DFT results

Q: What does r2SCAN meta-GGA give for Ag on Hf's site in monoclinic HfO2 (P21/c) (charge -1) (remark: such values missed their lab check, which had only other elements)?
A: The initial-state Hf 4f binding-energy shift from the perfect crystal (one atom 4.0 Å from the defect's centre) is -0.40 eV.